Compound, Symmetry, System, Functional, Result
RuAl₂, Fddd, "Zn_Al defect, 1/16 substitution", r²SCAN, lattice constant a 4.689 Å; b lattice parameter 7.962 Å; c-axis length 8.820 Å; mean dopant-site bond length (CN = 10) 2.639 Å; volumetric strain based on volume per atom -0.079 %
(010) AgAlSeTe surface, Cc, d_slab = 13.2 Å, HSE06@PBE, calculated smallest direct gap 2.344 eV